First-principles data

We ran HSE06 on Pd_Cu in tetragonal Ti₂CuSn (P4/mmm) (substitution level 1/8) and found that its substitution energy E_sub is -1.01 eV.
We ran PET-OMat-S (machine-learned potential) on Br_Te (site 2 of 3) in monoclinic Mg₂Cd₃Se₂Te₃ (Cm) (substitution level 1/9) and found that its substitution energy E_sub is -0.22 eV.
When Cl substituting for S (next to 2 Cu and 1 V) in RbCu2VS4 (Ama2) (1 in 16) is calculated with HSE06, the substitution energy E_sub is -0.29 eV.
When Pt_Au in cubic Nb₆RhAu (Pm3̄) (substitution level 1/4) is calculated with optB86b-vdW (remark: doubtful: it includes the strain energy of another functional's geometry), the substitution energy E_sub is -1.12 eV.